Simulation summary

formula	case	method	remark	cobalt 2p3/2 electron binding energy below the Fermi level after calibration against a single experimental peak [eV]
clean Co(0001) surface	surface Co atom (bonded to H and 9 Co; level with the adsorbate-free surface's top heavy atom; one of 2 alike) beside reacted B2H6 (split into B2H5 (on Co) and H (on Co)), areal coverage of 1.19 per square nanometer	r2SCAN ΔSCF on r2SCAN+rVV10 geometries	its lab check passed, but had no case like this; its calibration, in a metal, may not carry over; other products may be lower; about the mean of a spin-split line	778.38